DFT results

We ran BLYP on a TiTaCN(11-20) slab (space group No. 160) (9.2 Å film) (remark: doubtful: it includes the strain energy of another functional's geometry) and found that its surface energy γ is 2.5 J m-2. When the (11-20) face of strontium zinc antimonide (SrZn2Sb2) (space group No. 164) (4.6 Å film) is calculated with DFT (PBE), the surface energy γ is 0.4 J m-2.